surface composed of H2P–Si–S–Si–OH dimers
functional: r2SCAN ΔSCF with a full core hole
O 1s core-level shift: -0.52 eV
Si 2p CLS (left atom): 0.88 eV
2p core-level shift (CLS) of the right-hand silicon atom: 1.14 eV

silicon dimer functionalized with H3C– (left) and –OH (right) at a strain of −2%
functional: r2SCAN ΔSCF with a full core hole
O 1s core-level shift: 0.09 eV
Si 2p CLS (left atom): 0.24 eV

H3C–Si–NH–Si(O)(O)–CH3 dimers at +2% strain
functional: Quantum ESPRESSO (PBE, equivalent core)
O 1s core-level shift: -0.26 eV
2p core-level shift (CLS) of the right-hand silicon atom: 3.13 eV

H–Si–O–Si(O)–CH3 dimer under +1% strain
functional: Quantum ESPRESSO (PBE, equivalent core)
O 1s core-level shift: -0.50 eV
Si 2p CLS (left atom): 1.23 eV

+0.5%-strained surface with H-Si-S-Si-OH dimer units
functional: r2SCAN ΔSCF with a full core hole
O 1s core-level shift: 0.01 eV
Si 2p CLS (left atom): 0.53 eV

HO–Si(O)(O)–Si–H surface dimer
functional: r2SCAN ΔSCF with a full core hole
O 1s core-level shift: 0.67 eV
Si 2p CLS (left atom): 2.67 eV
2p core-level shift (CLS) of the right-hand silicon atom: 0.44 eV

H2N-Si-NH-Si-OCH3 dimer configuration (strain ε = −1%)
functional: VASP (PBE, initial state)
O 1s core-level shift: 0.39 eV
Si 2p CLS (left atom): 0.25 eV

H3CO–Si(O)(O)–O–Si–SH dimers at +1% strain
functional: VASP (PBE, half hole)
O 1s core-level shift: 0.63 eV
2p core-level shift (CLS) of the right-hand silicon atom: 1.50 eV